Computed values

| formula | case | functional | remark | energy change on reactive adsorption of the gas-phase molecule (negative if exothermic) [eV] |
|---|---|---|---|---|
| SiHCl3 adsorbed on bare Ge(100), with buckled dimers (p(2×2)) | coverage 0.78 per nm², reacted: split into SiHCl2 (on Ge) and Cl (on Ge), 1 Si-Cl bond opened | rev-vdW-DF2//r²SCAN+rVV10 | the same calculation in r2SCAN+rVV10 missed its lab check; other products may be lower | -1.37 |
| clean c-TaN(100) substrate, distorted, after XeF2 adsorption | coverage 0.65 per nm², reacted: split into Xe (on Ta) and 2 × F (on Ta), 2 Xe-F bonds opened | r²SCAN+rVV10 | this method missed its lab check; the thin slab distorts; the surface is metastable, as it has a lower form | -9.03 |
| acetone adsorbed on Si(100)-(2×1), with one H on each dimer atom | coverage 0.85 per nm², reacted: C3H7O (with H from the surface, on Si) | r²SCAN+rVV10 | not checked against measurements; other products may be lower | -1.71 |
| MeSO3H adsorbed on TiN(111), with a full layer of O in the places of the next N, and H on one O in three | coverage 1.08 per nm², reacted: split into CH3SO3 (unbound) and H (on O), 1 O-H bond opened | vdW-DF2 | not checked against measurements; an idealized termination; other products may be lower | -0.87 |
| adsorbed CF2 on amorphous SiO2 at an OH coverage of 4.1 groups per nm² | coverage 0.69 per nm², reacted: its C on 1 O and 1 Si, inserted into a surface bond, and in the surface 1 Si-O bond opened | ωB97M-V//r²SCAN+rVV10 | the same calculation in r2SCAN+rVV10 missed its lab check; one small patch, and a learned potential made the glass; the surface is metastable, as it has a lower form; other products may be lower | -1.44 |
| H2O2 adsorbed on the bare a-InGaZnO4 surface (a = amorphous) | coverage 0.86 per nm², reacted: split into O2H (on Zn) and H (on O), 1 O-H bond opened | rev-vdW-DF2//r²SCAN+rVV10 | not checked against measurements; one small patch, and a learned potential made the glass; other products may be lower | -1.48 |
| InMe3 adsorbed on bare Ir(111) | coverage 0.98 per nm², reacted: split into InCH3 (on Ir) and 2 × CH3 (on Ir), 2 In-C bonds opened | vdW-DF2 | the same calculation in r2SCAN+rVV10 missed its lab check | -2.62 |
| Sn(NMe2)4 adsorbed on Si0.5Ge0.5(100)-(2×1), with one H on each dimer atom | coverage 0.82 per nm², reacted: split into SnC6H18N3 (on Ge) and C2H6N (on Si), 1 Sn-N bond opened | r²SCAN+rVV10 | not checked against measurements; one random arrangement of the alloy; other products may be lower | -1.42 |
| ClF3 adsorbed on the hydroxylated (10-10) surface of wurtzite ZnO carrying 3.0 terminal OH, 3.0 bridging OH and 3.0 H2O per nm² | coverage 0.75 per nm², reacted: split into OFCl (with O from the surface, unbound) and 2 × F (on Zn), 2 Cl-F bonds opened | HSE06-D3//r²SCAN+rVV10 | not checked against measurements; other products may be lower | -2.51 |
| XeF2 on clean C54-TiSi2(001) | coverage 0.64 per nm², reacted: split into Xe (on Ti) and 2 × F (on Ti), 2 Xe-F bonds opened | optB88-vdW | not checked against measurements; the thin slab distorts; the surface is metastable, as it has a lower form | -8.64 |
| atomic O adsorbed on chlorinated α-Al2O3(0001), with 5.1 terminal Cl and 5.1 bridging OH per nm² | coverage 0.73 per nm², reacted: OCl (with Cl from the surface, on Al) | rev-vdW-DF2//r²SCAN+rVV10 | not checked against measurements; other products may be lower | -2.90 |
| WF6 adsorbed at the bare (110) facet of NiAl | coverage 1.08 per nm², reacted: split into WF5 (on Al and Ni) and F (on Al), 1 W-F bond opened | r²SCAN+rVV10 | this method missed its lab check; other products may be lower | -1.83 |
| SiH3(OH) adsorbate on the clean (111) surface of copper | coverage 1.14 per nm², reacted: split into SiOH3 (on Cu) and H (on Cu), 1 Si-H bond opened | rev-vdW-DF2 | the same calculation in r2SCAN+rVV10 missed its lab check; other products may be lower | -0.80 |
| WCl6 adsorbate on the clean (110) surface of molybdenum | coverage 0.89 per nm², reacted: split into WCl2 (on Mo) and 4 × Cl (on Mo), 4 W-Cl bonds opened | rev-vdW-DF2 | the same calculation in r2SCAN+rVV10 missed its lab check; other products may be lower | -9.10 |
| hexafluoroacetylacetone (enol) adsorbed on hydroxylated monoclinic HfO2(-111), with 2.3 terminal OH and 2.3 bridging OH per nm² | coverage 0.76 per nm², reacted: split into C5HO2F6 (on Hf) and H (on O), 1 O-H bond opened | HSE06-D3//r²SCAN+rVV10 | not checked against measurements; other products may be lower | -2.17 |
| H2 adsorbed on a freestanding MoS2 monolayer with one S vacancy per 16 top-layer S sites | coverage 0.72 per nm², reacted: split into 2 × H (on Mo), 1 H-H bond opened | RPBE-D3//r²SCAN+rVV10 | not checked against measurements; other products may be lower | -0.16 |
| WF6 on clean β-Ga2O3(010) | coverage 0.73 per nm², reacted: split into WF5 (on Ga and O) and F (on Ga), 1 W-F bond opened | ωB97M-V//r²SCAN+rVV10 | not checked against measurements; the surface is metastable, as it has a lower form; other products may be lower | -3.57 |
| HF adsorbed at the bare (10-10) facet of AlN | coverage 1.08 per nm², reacted: split into F (on Al) and H (on N), 1 F-H bond opened | HSE06-D3//r²SCAN+rVV10 | not checked against measurements | -3.60 |
| Ta(NMe2)5 adsorbed on bare CoSi2(111), ending in a Si-Co-Si trilayer | coverage 0.91 per nm², reacted: split into TaC8H24N4 (on Co and Si) and C2H6N (on Si), 1 Ta-N bond opened | r²SCAN+rVV10 | not checked against measurements; other products may be lower | -1.52 |
| SiH3(NEt2) adsorbed on hydroxylated anatase TiO2(001), with 4.7 terminal OH per nm² | coverage 0.78 per nm², reacted: SiC4H14N (with H from the surface, unbound) | ωB97M-V//r²SCAN+rVV10 | not checked against measurements; the real surface's reconstruction is left out; other products may be lower | -0.99 |
| atomic Cl adsorbed on 4H-SiC(0001), with one H on each top Si atom | coverage 1.02 per nm², reacted: HCl (with H from the surface, unbound) | r²SCAN+rVV10 | not checked against measurements; other products may be lower | -0.92 |